DFT results

1. amorphous In-Ga-O with In:Ga = 2:1, In atom (bonded to 7 O at 2.06 to 2.55 Å), melt-quench model no. 8, without defects: HSE06 on r2SCAN geometries (remark: such values missed their lab check, which had only other elements; a learned potential made the glass; the sign means little, as η is near 1) indium-115 quadrupolar coupling C_Q 184 MHz
2. a-InGaZnO (In:Ga:Zn = 2:3:1), In atom (with a share of the trapped electrons; neighbours O at 2.12, 2.14, 2.16 and 2.42 Å; nearest metal Ga at 2.80 Å; 2.63 Å from the defect) at interstitial H (charge -1; as a hydroxyl; nearest metals Zn at 2.4 Å, Zn at 2.5 Å, In at 2.6 Å, Ga at 2.9 Å and Ga at 3.3 Å): r²SCAN (remark: such values missed their lab check, which had only other elements; a learned potential made the glass; metals trap two of the electrons, and in HSE06 such forms are almost never as stable as charge +1; includes a lasting rearrangement of the glass) indium-115 quadrupolar coupling C_Q -152 MHz, quadrupole asymmetry parameter η 0.28
3. amorphous In-Ga-Zn oxide (In:Ga:Zn = 10:1:1), In atom (bonded to 5 O; 3.95 Å from the defect) (the lower in coupling of 2 such) at an O vacancy (charge +2; the missing O was bonded to 4 In; nearest metals In at 2.1 Å, In at 2.4 Å, In at 2.4 Å, In at 2.7 Å and In at 3.6 Å): r²SCAN (remark: such values missed their lab check, which had only other elements; a learned potential made the glass) indium-115 quadrupolar coupling C_Q -227 MHz, quadrupole asymmetry parameter η 0.41
4. a-In2O3, In atom (with a share of the trapped electrons; neighbours O at 2.11, 2.15, 2.24 and 2.38 Å; nearest metal In at 3.15 Å; 2.01 Å from the defect) at an O vacancy (charge 0; the missing O was bonded to 4 In; nearest metals In at 2.0 Å, In at 2.1 Å, In at 2.3 Å, In at 2.8 Å and In at 3.4 Å): r²SCAN (remark: such values missed their lab check, which had only other elements; a learned potential made the glass; the structure isn't a minimum in HSE06; it may ionize in a larger cell) indium-115 quadrupolar coupling C_Q 345 MHz, quadrupole asymmetry parameter η 0.71
5. amorphous In-Zn-O with In:Zn = 5:1, In atom (bonded to 5 O; 3.10 Å from the defect) at interstitial H (charge +1; as a hydroxyl; nearest metals In at 2.6 Å, In at 2.7 Å, In at 2.7 Å, In at 2.8 Å and In at 2.8 Å): LAK on r2SCAN geometries (remark: such values missed their lab check, which had only other elements; a learned potential made the glass) indium-115 quadrupolar coupling C_Q 214 MHz
6. amorphous In-Zn-O with In:Zn = 2:1, In atom (bonded to 5 O at 2.09 to 2.25 Å), melt-quench model no. 6, without defects: HSE06 on r2SCAN geometries (remark: such values missed their lab check, which had only other elements; a learned potential made the glass) indium-115 quadrupolar coupling C_Q -230 MHz